First-principles data

BaSrHgSn in F-43m, No. 216 was studied in r2SCAN meta-GGA, where its V/N equals 35 Å³ per atom.

Na4Fe2ZnAs4 in I-42m, No. 121 was studied in r2SCAN+rVV10, where its maximum altermagnetic spin splitting equals 0.63 eV, its average altermagnetic spin splitting equals 0.116 eV and its energy of the lowest non-altermagnetic order relative to the lowest altermagnetic order equals 9.5 meV per magnetic atom.